Simulation summary

3C-SiC (space group F-43m) / LDA / energy relative to the P63mc (form 1) phase 0.74 meV per atom
wurtzite ZnS, wurtzite-type initial configuration / PBE / energy relative to the P63mc (form 1) phase 1.50 meV per atom